Ga4Al2P3Sb3 [Pm] was studied in PBEsol, where its volumetric mass density equals 4.508 g/cc, its mean nearest-neighbour distance equals 2.430 Å, its cell parameter a equals 7.089 Å, its unit-cell edge length b equals 4.090 Å, its length of lattice vector c equals 10.05 Å and its angle between the a and c axes of the conventional cell equals 90.05 deg.